Computed values

formula, symmetry, functional, remark, energy relative to the composition-weighted average of LiF and NaF in their Fm-3m forms [meV atom⁻¹]
ordered Na0.75Li0.25F, "Pm-3m, cubic", DFT-PBEsol, doubtful: the cell and its end members may not have kept one structure, 50.99